First-principles data

- Ag2TeF6 (#136): DFT (r2SCAN) mean atoms-in-molecules (AIM) charge on Ag 0.82 e, mean atoms-in-molecules (AIM) charge on Te 2.75 e, mean atoms-in-molecules (AIM) charge on F -0.73 e
- MoPt2-type WPt2: DFT (r2SCAN) mean atoms-in-molecules (AIM) charge on W 1.18 e, mean atoms-in-molecules (AIM) charge on Pt -0.59 e
- LaNi5P3 (#63): DFT (r2SCAN) mean atoms-in-molecules (AIM) charge on La 1.58 e, mean atoms-in-molecules (AIM) charge on Ni 0.07 e, mean atoms-in-molecules (AIM) charge on P -0.65 e
- LaY3Sc4O12 (#6): DFT (r2SCAN) mean atoms-in-molecules (AIM) charge on La 2.11 e, mean atoms-in-molecules (AIM) charge on Y 2.22 e, mean atoms-in-molecules (AIM) charge on Sc 2.07 e, mean atoms-in-molecules (AIM) charge on O -1.42 e
- RbNa2InBr6 (#146): r2SCAN+rVV10 mean atoms-in-molecules (AIM) charge on Rb 0.85 e, mean atoms-in-molecules (AIM) charge on Na 0.88 e, mean atoms-in-molecules (AIM) charge on In 1.55 e, mean atoms-in-molecules (AIM) charge on Br -0.69 e
- copper phosphate (#14): r2SCAN+U mean atoms-in-molecules (AIM) charge on Cu 1.31 e, mean atoms-in-molecules (AIM) charge on P 3.88 e, mean atoms-in-molecules (AIM) charge on O -1.46 e
- RaYAgSe3 (Cmcm): r2SCAN+rVV10 mean atoms-in-molecules (AIM) charge on Ag 0.13 e, mean atoms-in-molecules (AIM) charge on Ra 1.50 e, mean atoms-in-molecules (AIM) charge on Y 1.97 e, mean atoms-in-molecules (AIM) charge on Se -1.20 e
- MgTiIr2 (#123): DFT (r2SCAN) mean atoms-in-molecules (AIM) charge on Mg 1.62 e, mean atoms-in-molecules (AIM) charge on Ti 1.63 e, mean atoms-in-molecules (AIM) charge on Ir -1.62 e
- SrBiO3 (#167): DFT (r2SCAN) mean atoms-in-molecules (AIM) charge on Sr 1.64 e, mean atoms-in-molecules (AIM) charge on Bi 2.22 e, mean atoms-in-molecules (AIM) charge on O -1.29 e
- Ti4Cr2C3P3 (#15): DFT (r2SCAN) mean atoms-in-molecules (AIM) charge on Ti 1.64 e, mean atoms-in-molecules (AIM) charge on Cr 1.18 e, mean atoms-in-molecules (AIM) charge on C -1.80 e, mean atoms-in-molecules (AIM) charge on P -1.17 e
- C19H16FeOS (#1): r2SCAN+rVV10 mean atoms-in-molecules (AIM) charge on Fe 0.83 e, mean atoms-in-molecules (AIM) charge on H 0.07 e, mean atoms-in-molecules (AIM) charge on C -0.05 e, mean atoms-in-molecules (AIM) charge on O -1.16 e, mean atoms-in-molecules (AIM) charge on S 0.24 e
- ScNi8 (#139): DFT (r2SCAN) mean atoms-in-molecules (AIM) charge on Sc 1.50 e, mean atoms-in-molecules (AIM) charge on Ni -0.19 e
- TiVCrMn (#99): DFT (r2SCAN) mean atoms-in-molecules (AIM) charge on Ti 0.99 e, mean atoms-in-molecules (AIM) charge on V 0.48 e, mean atoms-in-molecules (AIM) charge on Cr -0.64 e, mean atoms-in-molecules (AIM) charge on Mn -0.82 e
- Li15Pd4 (#220): DFT (r2SCAN) mean atoms-in-molecules (AIM) charge on Li 0.84 e, mean atoms-in-molecules (AIM) charge on Pd -3.15 e
- Ni3ZnSi2 (#191): DFT (r2SCAN) mean atoms-in-molecules (AIM) charge on Ni -0.43 e, mean atoms-in-molecules (AIM) charge on Zn 0.43 e, mean atoms-in-molecules (AIM) charge on Si 0.44 e
- SrLaNi4 (#216): DFT (r2SCAN) mean atoms-in-molecules (AIM) charge on Sr 1.15 e, mean atoms-in-molecules (AIM) charge on La 1.16 e, mean atoms-in-molecules (AIM) charge on Ni -0.58 e
- ZrFe5 (#191): DFT (r2SCAN) mean atoms-in-molecules (AIM) charge on Zr 1.61 e, mean atoms-in-molecules (AIM) charge on Fe -0.32 e
- thallium magnesium chloride (#62): r2SCAN+rVV10 mean atoms-in-molecules (AIM) charge on Tl 0.76 e, mean atoms-in-molecules (AIM) charge on Mg 1.74 e, mean atoms-in-molecules (AIM) charge on Cl -0.83 e
- KCeI4 (C2/m): r2SCAN+rVV10 mean atoms-in-molecules (AIM) charge on K 0.83 e, mean atoms-in-molecules (AIM) charge on Ce 1.85 e, mean atoms-in-molecules (AIM) charge on I -0.67 e
- HgZnS2 (R3m): DFT (r2SCAN) mean atoms-in-molecules (AIM) charge on Hg 0.58 e, mean atoms-in-molecules (AIM) charge on Zn 0.98 e, mean atoms-in-molecules (AIM) charge on S -0.78 e
- ScHf2N2 (Immm): DFT (r2SCAN) mean atoms-in-molecules (AIM) charge on Sc 1.53 e, mean atoms-in-molecules (AIM) charge on Hf 1.27 e, mean atoms-in-molecules (AIM) charge on N -2.03 e
- Ca4Mn3TiO10 (#1): r2SCAN+U mean atoms-in-molecules (AIM) charge on Ca 1.59 e, mean atoms-in-molecules (AIM) charge on Mn 1.65 e, mean atoms-in-molecules (AIM) charge on Ti 2.23 e, mean atoms-in-molecules (AIM) charge on O -1.35 e
- Co13Ir2 (#2): DFT (r2SCAN) mean atoms-in-molecules (AIM) charge on Co 0.12 e, mean atoms-in-molecules (AIM) charge on Ir -0.76 e
- TiPt (#63): DFT (r2SCAN) mean atoms-in-molecules (AIM) charge on Ti 1.58 e, mean atoms-in-molecules (AIM) charge on Pt -1.58 e
- Pd3RhSe8 (#166): r2SCAN+rVV10 mean atoms-in-molecules (AIM) charge on Pd 0.30 e, mean atoms-in-molecules (AIM) charge on Rh 0.34 e, mean atoms-in-molecules (AIM) charge on Se -0.16 e
- lead perrhenate (#157): DFT (r2SCAN) mean atoms-in-molecules (AIM) charge on Pb 1.63 e, mean atoms-in-molecules (AIM) charge on Re 2.96 e, mean atoms-in-molecules (AIM) charge on O -0.94 e
- LaIr2In5 (#71): DFT (r2SCAN) mean atoms-in-molecules (AIM) charge on La 1.63 e, mean atoms-in-molecules (AIM) charge on Ir -1.50 e, mean atoms-in-molecules (AIM) charge on In 0.27 e
- beta-Rb2CO3 (Pnma): DFT (r2SCAN) mean atoms-in-molecules (AIM) charge on Rb 0.88 e, mean atoms-in-molecules (AIM) charge on C 2.30 e, mean atoms-in-molecules (AIM) charge on O -1.35 e
- vanadium ditelluride (#187): r2SCAN+rVV10 mean atoms-in-molecules (AIM) charge on V 1.12 e, mean atoms-in-molecules (AIM) charge on Te -0.56 e
- Hf6Os7Al16 (#225): DFT (r2SCAN) mean atoms-in-molecules (AIM) charge on Hf 1.40 e, mean atoms-in-molecules (AIM) charge on Os -5.21 e, mean atoms-in-molecules (AIM) charge on Al 1.76 e
- Y2RhSi3 (P63/mmc): DFT (r2SCAN) mean atoms-in-molecules (AIM) charge on Y 1.73 e, mean atoms-in-molecules (AIM) charge on Rh -1.52 e, mean atoms-in-molecules (AIM) charge on Si -0.64 e
- La2Ni3IrGe4 (#115): DFT (r2SCAN) mean atoms-in-molecules (AIM) charge on La 1.55 e, mean atoms-in-molecules (AIM) charge on Ni -0.38 e, mean atoms-in-molecules (AIM) charge on Ir -1.07 e, mean atoms-in-molecules (AIM) charge on Ge -0.22 e